DFT results

| Formula | Case | Functional | Remark | Shortest O-Ti bond length between adsorbate and surface [Å] |
|---|---|---|---|---|
| iPrOH adsorbed on TiN(111), with a full layer of O in the places of the next N | coverage 1.08 per nm², intact | vdW-DF2 | an idealized termination; a bond of the surface opens | 2.10 |